DFT results

| Formula | Space group | Case | Theory | Density of states within about 0.2 eV of the Fermi energy [states/eV per atom] |
|---|---|---|---|---|
| ZrY₂C₃ | P3̄m1, No. 164 | on the lattice of Y2ZrN3 | AM05 | 0.552 |